zincblende zinc selenide, As on the Se site (As<sub>Se</sub>)
functional: r2SCAN with HSE06 band edges
remark: a further charge may be stable; this method missed its lab check
maximum stable charge state: 0.00 e
lowest stable defect charge state: -1 e

Ge<sub>4</sub>Se<sub>3</sub>S in P-1, C on the Se site (C<sub>Se</sub>), ordered compound, not a random alloy, Wyckoff site 2i, 3 × Ge at d<sub>avg</sub> = 2.57 Å
functional: DD-RSH-CAM
remark: a further charge may be stable
maximum stable charge state: 0.00 e
lowest stable defect charge state: -2 e